Simulation summary

We ran LAK on r²SCAN geometries on an In atom (bonded to 6 O at 2.07 to 2.57 Å) in indium gallium oxide (amorphous, 1 In per 1 Ga) (quenched sample no. 2, free of defects) (remark: such values missed their lab check, which had only other elements; a learned potential made the glass; the sign means little, as η is near 1) and found that its C_Q (e²qQ/h) of ¹¹⁵In is -219 MHz.

We ran HSE06 on r²SCAN geometries on an In atom (bonded to 5 O; 3.16 Å from the defect) at interstitial H (charge +1; as a hydroxyl; nearest metals Ga at 2.4 Å, In at 2.6 Å, Zn at 2.6 Å, Ga at 2.8 Å and In at 3.1 Å) in amorphous In-Ga-Zn oxide (In:Ga:Zn = 3:2:1) (remark: such values missed their lab check, which had only other elements; a learned potential made the glass) and found that its C_Q (e²qQ/h) of ¹¹⁵In is 124 MHz.

When an In atom (bonded to 5 O at 2.03 to 2.35 Å) in amorphous InGaZnO4 of low density (5.24 g/cm³) (defect-free, quenched sample 2) is calculated with LAK on r²SCAN geometries (remark: such values missed their lab check, which had only other elements; a learned potential made the glass), the C_Q (e²qQ/h) of ¹¹⁵In is -238 MHz.

When an In atom (bonded to 6 O; 3.67 Å from the defect) at an O vacancy holding one H (charge +1; as H on metal; the missing O was bonded to 3 In and 1 Zn; nearest metals In at 2.1 Å, In at 2.3 Å, Zn at 2.4 Å, In at 2.7 Å and Zn at 3.1 Å) in amorphous In-Ga-Zn-O (In:Ga:Zn = 4:2:3) is calculated with LAK on r²SCAN geometries (remark: such values missed their lab check, which had only other elements; a learned potential made the glass), the C_Q (e²qQ/h) of ¹¹⁵In is -117 MHz.